Compound; Case; Theory; Sn-O bond length of the newly formed bond in the product [Å]
β-Ga₂O₃(010), hydroxylated, terminal OH 5.8 nm⁻², bridging OH 5.8 nm⁻²; "reaction O-SnI3* + H2O → O-SnI2(OH)* + HI (co-reactant's ligand exchange; following O-H* + SnI4 → O-SnI3* + HI; the grafted Sn is bonded to one O and two OH of the surface), 1.37 nm² simulation cell"; r2SCAN+rVV10; 2.13